As2FeAlO6 (R3m)
functional: LAK
remark: doubtful: it includes the strain energy of another functional's geometry
ΔEf: -1.9 eV/atom

ZrO2 (P42/nmc)
functional: LDA
remark: doubtful: it includes the strain energy of another functional's geometry
ΔEf: -3.9 eV/atom
observed: ZrO2 (monoclinic, P21/c): formation enthalpy = -261.5 kcal/mol (298 K)

AgMg2 (P63/mmc, hexagonal)
functional: LDA
ΔEf: 0.2 eV/atom

Al5InN6 (C2/m)
functional: PBEsol
ΔEf: -1.0 eV/atom

MoSeTe3Ti, free-standing 2D crystal
functional: MACE-MPA-0 (machine-learned potential)
remark: doubtful: it relaxed to a cell whose proportions differ from the given one's by over 8%
ΔEf: -0.5 eV/atom

L21 Cu2InLa
functional: PBEsol
ΔEf: -0.3 eV/atom

CHf3N3Ti (R3m, rhombohedral)
functional: BLYP
remark: doubtful: it includes the strain energy of another functional's geometry
ΔEf: -1.7 eV/atom

ordered Ta0.5Nb0.5P (Cm, monoclinic)
functional: PET-OMat-S (machine-learned potential)
ΔEf: -1.0 eV/atom

NbPSe (Immm, orthorhombic)
functional: r²SCAN
ΔEf: -0.8 eV/atom

ZrTi3S5O3 (Amm2)
functional: PBEsol
ΔEf: -1.9 eV/atom

Mg3ZnF8 (Immm)
functional: PBEsol+D3(BJ)
remark: doubtful: it includes the strain energy of another functional's geometry
ΔEf: -3.2 eV/atom

ordered Ge1.5Si1.5N4 (Imm2, orthorhombic)
functional: LDA
ΔEf: -1.0 eV/atom

cubic BH4K (F-43m, cubic)
functional: LDA
ΔEf: -0.5 eV/atom
observed: formation enthalpy = -227 kJ/mol (cubic, 298 K)

Al3As3GaSb (Pm, monoclinic)
functional: WC
remark: doubtful: it includes the strain energy of another functional's geometry
ΔEf: -0.3 eV/atom

Sb2Sn2Ti3 (C2/m, monoclinic)
functional: PBE
ΔEf: -0.2 eV/atom

gamma-CuBr (F-43m)
functional: PET-MAD-S 1.6 (machine-learned potential)
ΔEf: -0.4 eV/atom
observed: formation enthalpy = -25 kcal/mol (298 K)